At the rVV10 level, ZnN2F2 (C2/m) (at 1 GPa) (remark: doubtful: the cell may not be fully relaxed; without LO-TO splitting) shows a top zone-centre optical mode of 2322 cm⁻¹.

At the optB88-vdW level, orthorhombic ScMoN₃ (Ama2, no. 40) shows a calculated minimum direct band gap of 1.214 eV.

According to r²SCAN, monoclinic LuScTa₂O₈ (C2, no. 5) has an average of the 8 shortest interatomic distances from the Sc site of 2.259 Å.

At the r²SCAN level, Zn3PI3 (Pm) shows a minimum optical phonon frequency ω_min at the Γ point (imaginary modes negative) of 38.70 cm⁻¹, an average high-frequency dielectric constant of 5.382 and an isotropically averaged refractive index n(λ → ∞) of 2.320.

According to PBE0+SOC, monoclinic Ba₆SSe₃Te₂ (C2/m, no. 12) has a calculated minimum direct band gap of 3.065 eV.

At the r²SCAN level, Mg6HgO7 (I4/mmm) shows a near-Fermi-level density of states (DOS, window half-width ≈ 0.4 eV) of 0.025 states/eV per atom.

According to OFR2, orthorhombic ordered Sc₀.₅In₀.₅N (Pmmn, no. 59) has an effective mass of electrons of 0.32 m0.

According to HSE06, tetragonal TaIrRhZn (I-4m2, no. 119) (+0.75% [001] uniaxial strain) has a minimum optical phonon frequency ω_min at the Γ point (imaginary modes negative) of 133.0 cm⁻¹.

At the SevenNet-0 (machine-learned potential) level, ilmenite-type zinc metagermanate (R-3, no. 148) shows an atomic volume of 10.4 Å^3/atom.

According to HSE06, YSc2N (R-3m) has a minimum optical phonon frequency ω_min at the Γ point (imaginary modes negative) of 43.69 cm⁻¹.

According to OFR2, tetragonal Ti₃Au (I4/mmm, no. 139) has a near-Fermi-level density of states (DOS, window half-width ≈ 0.2 eV) of 1.351 states/eV per atom.

According to MACE-MPA-0+D3(BJ) (machine-learned potential), hexagonal barium dibromide has an E_form of -2.55 eV per atom. As measured, BaBr2 (Pnma) has a formation enthalpy of -757.3 kJ/mol (298 K).

According to LDA, wurtzite MgSe (P63mc) (+2% biaxial strain in the (0001) plane) has an atomic volume of 26.4 Å^3/atom.

At the MACE-MPA-0 (machine-learned potential) level, rhombohedral Sc₂ZnO₄ (R3m, no. 160) shows an elastic stiffness coefficient c44 of 54.71 GPa, a νH of 0.332, a polycrystalline longitudinal sound velocity of 7.311 km s⁻¹, a vt (polycrystal) of 3.666 km s⁻¹ and a ΘD (elastic) of 526.1 K.

According to HSE06+D3(BJ), monoclinic ordered Al₀.₅In₀.₅GaO₃ (Cm, no. 8) has a bulk elastic modulus of 83 GPa.

According to r²SCAN, delafossite LaCuO₂ (R-3m, no. 166) ((0001) biaxial strain, ε = +1.2%) has a calculated band gap of 2.62 eV.